Simulation summary

Calculations on diffusion of the Si self-interstitial along the coincidence interface of Pnma NiSi(010) with Ta-terminated WC-type TaN(0001) (5:19 supercell match, relative rotation 7.4°, with the strain (3.5% and -3%) applied to TaN) with r²SCAN (remark: this method missed its lab check; an idealized interface; may depend on the cell's width; the defect's lowest form includes an antisite, and might come apart) yield a defect segregation energy with respect to bulk NiSi (negative = bound) of -2.64 eV.